First-principles data

compound	symmetry	case	theory	excess volume of the cell with one added Al atom over the pristine cell [Å³]	change in the cell's net magnetic moment due to a single aluminum interstitial [μ_B]
MgRu2O6	P42/mnm	interstitial Al	r²SCAN	4.4	0.00